Calculations on anti-NiAs-type NbN (ε_[0001] = +1%, uniaxial) with MACE-MPA-0 (machine-learned potential) yield a minimum optical phonon frequency ω_min at the Γ point (imaginary modes negative) of 184.9 cm-1. With DFT (PBEsol), we obtain for TaNbBi2O10 (space group Pm) a volume of 15.0 Å3/atom. Calculations on a sheet of ZnO with WC yield a calculated E_gap of 0.72 eV. Calculations on CuInSe2 (space group P-4m2) (+3% uniaxial strain along [001]) with DFT (PBE) yield a minimum optical phonon frequency ω_min at the Γ point (imaginary modes negative) of 53.60 cm-1. Calculations on TlRbNiF4 (space group No. 107) with LDA+U (remark: doubtful) yield a conduction-band effective mass of 1.96 m_e. With DFT (PBEsol), we obtain for InBiS2 (space group No. 156) a calculated E_gap of 1.02 eV. With DFT-LDA, we obtain for TiSn2Se6 (space group No. 148) (-1% biaxial strain parallel to (0001)) a volume of 22.9 Å3/atom. Calculations on ZrNbTa2Si4 (space group Pmmm) (at 9 GPa) with DFT (PBEsol) yield a volume of 15.1 Å3/atom. With DFT (PBE), we obtain for Fe7Co3Pd3Ni (space group No. 99) a cell length a of 2.728 Å, a length of lattice vector c of 23.51 Å, a mass density of 8.973 g/cm^3, an average nearest-neighbor distance of 2.536 Å, a distance from palladium to the closest atom in its first coordination shell of 2.684 Å and a maximum first-shell bond length around palladium of 2.728 Å. Experimentally, Sn (I41/amd) has a shear modulus of 20.8 GPa (polycrystal, rolled). Experimentally, Sn (body-centred tetragonal, I41/amd) has a Young's modulus of 55 GPa. With DFT (PBE), we obtain for bct Sn (space group No. 139) a D(E) averaged from about 0.2 eV below to about 0.2 eV above E_F of 0.551 states/eV per atom, a mean Fermi speed of 14.87 10⁵ m/s, a G_VRH of 11.55 GPa, a Young's modulus (Voigt–Reuss–Hill average) of 32.02 GPa, a single-crystal elastic constant C11 of 51.75 GPa and a single-crystal elastic constant C12 of 39.94 GPa. Calculations on a sheet of FeCuO4 with DFT-LDA yield a D(E) averaged from about 0.2 eV below to about 0.2 eV above E_F of 0.448 states/eV per atom, a spin polarization around the Fermi energy of 12.24 % and a highest spin magnetic moment among all atomic sites of 1.930 Bohr magnetons. With PET-MAD-S 1.6 (machine-learned potential), we obtain for HgIn2Se4 (space group I-4) (+1.5% biaxial strain in the (001) plane) (remark: without LO-TO splitting) a highest phonon wavenumber at q = 0 (without LO–TO splitting) of 209 cm-1.